chromium phosphate in Cmcm, at p = 15 GPa; revTPSS; net magnetic moment μ 0.5 μB/atom
Sr3Fe2O4I2 in I4/mmm; PBEsol; net magnetic moment μ 0.6 μB/atom